Computed values

LAK predicts that layered perovskite Sr2MoO4 (I4/mmm) (at 6 GPa) has an electronic DOS in a window of about ±0.2 eV centered on the Fermi energy of 0.309 states/eV per atom.
PBE predicts that ordered Hf₀.₅Zr₀.₅W₂ (F4̄3m) has a unit-cell edge length a of 7.638 Å, a crystal density of 14.98 g/cm3, an average nearest-neighbor distance of 2.855 Å, a shortest bond length from W to its first coordination sphere of 2.700 Å and a maximum first-shell W–neighbour separation r_max of 2.701 Å.
PBEsol gives MoNbN₂ (P4/mmm) an E_f of -0.74 eV/atom.
PBE+U predicts that Cs₄Rb₂Co₂O₅ (C2/m) has an atomic volume of 25.1 A^3/atom.
PBE predicts that Ca₂CdCuS₄ (P4/mmm) has an electronic DOS in a window of about ±0.2 eV centered on the Fermi energy of 0.334 states/eV per atom.
PBEsol predicts that TiZr₂S₃Se₃ (P3m1) (remark: doubtful: it includes the strain energy of another functional's geometry) has an E_f of -1.39 eV/atom.
PBE gives Ru₂Al₉ (P2₁/c) an electronic DOS in a window of about ±0.4 eV centered on the Fermi energy of 0.377 states/eV per atom.
PBEsol gives SnAs₂S₂Te₂ (I4̄m2) (on the lattice of SnSb2S2Te2) an electronic DOS in a window of about ±0.2 eV centered on the Fermi energy of 0.634 states/eV per atom.
PBEsol gives ordered Ga₀.₈Al₀.₂P₀.₂As₀.₈ (I4̄m2) an E_f of -0.35 eV/atom.
PBE predicts that InGaO₃ (R32) (+1.2% biaxial strain in the (0001) plane) has an E_strained − E_unstrained of 3.398 meV per atom and an avg. in-plane stress (+ = tension) of 4.083 GPa.
HSE06@PBE gives ordered AlTe₀.₅Se₀.₂₅S₀.₂₅ (Pm) (+1% biaxial strain in the (100) plane, other dimensions held) a calculated smallest direct gap of 2.103 eV.
PBE gives Ba2PtAuAs2 (P-6m2) (+1.5% biaxial strain in the (11-20) plane) a unit-cell edge length a of 4.497 Å, a lattice constant c of 9.659 Å, a crystal density of 8.127 g/cm3, an average nearest-neighbor distance of 2.862 Å, a shortest bond length from Pt to its first coordination sphere of 2.569 Å and a maximum first-shell Pt–neighbour separation r_max of 2.599 Å.